Simulation summary

We ran PBEsol+DMFT on Co2FeSi2 [Pmma, orthorhombic] and found that its largest lasting moment of a d shell in the paramagnet is 1.688 μB and its largest instantaneous moment of a d shell is 2.213 μB.